Computed values

Task: estimate the PET-OMAD-S (machine-learned potential) result for Hg2Pb2SnSe5 [I4/mmm] (at 4 GPa).
Answer: mean atomic volume 24.1 Å³/atom

Task: estimate the PBEsol result for Rb3SbBr6 [Fm-3m, #225] (at 3 GPa).
Answer: mean atomic volume 36.4 Å³/atom

Q: What does PBEsol give for CsAgF4 [P4/mmm]?
A: The mean atomic volume is 18.4 Å³/atom.

Task: estimate the PET-OMat-S (machine-learned potential) result for TiMoAl6 [C2/m, #12].
Answer: mean atomic volume 15.4 Å³/atom

Q: What does PET-OMAD-S (machine-learned potential) give for ScNbN2 [P-3m1, #164]?
A: The mean atomic volume is 10.7 Å³/atom.

Task: estimate the PET-OMat-S (machine-learned potential) result for CrCo3 [I4/mmm].
Answer: mean atomic volume 10.8 Å³/atom

Task: estimate the r2SCAN+D3(BJ) result for ordered Hf0.5Zr0.5SeTe [P-3m1, #164] (-1% biaxial strain in the (0001) plane).
Answer: mean atomic volume 27.7 Å³/atom

Task: estimate the r2SCAN result for Cr3Mo3Si2 [R-3] (at 7.5 GPa).
Answer: mean atomic volume 12.6 Å³/atom

Task: estimate the PET-OMat-S (machine-learned potential) result for Sc2Co2Zn [Immm, #71].
Answer: mean atomic volume 15.8 Å³/atom

Q: What does r2SCAN give for Cu2SnTe3 [Cc, #9] (Cc order)?
A: The mean atomic volume is 28.7 Å³/atom.

Task: estimate the r2SCAN result for CdAl4Sb4Se [R3m, #160] (-2.4% uniaxial strain along [11-20]).
Answer: mean atomic volume 29.0 Å³/atom

Task: estimate the LDA result for AuAsSe [P2_1/m, #11] (at 6 GPa).
Answer: mean atomic volume 18.9 Å³/atom